First-principles data

r2SCAN+rVV10 with HSE06 band edges predicts that Ca2ZnN2(110) deposited on BiTaO4(110) has a valence band offset of Ca2ZnN2 with respect to BiTaO4 of 2.02 eV and a conduction band offset of Ca2ZnN2 with respect to BiTaO4 of -0.59 eV.
r2SCAN+rVV10 with HSE06 band edges predicts that Ge(100) deposited on Sr3V2O8(0001) has a valence band offset of Ge with respect to Sr3V2O8 of 3.95 eV and a conduction band offset of Ge with respect to Sr3V2O8 of -0.61 eV.
r2SCAN+rVV10 with HSE06 band edges gives R-3m RbErO2(10-11) on Pm-3m CsPbCl3(110) (remark: 4f levels left out) a valence band offset of RbErO2 with respect to CsPbCl3 of -0.77 eV.
r2SCAN+rVV10 with HSE06 band edges gives cubic CdS(100) deposited on AcOCl(001) a valence band offset of CdS with respect to AcOCl of 1.22 eV and a conduction band offset of CdS with respect to AcOCl of -2.36 eV.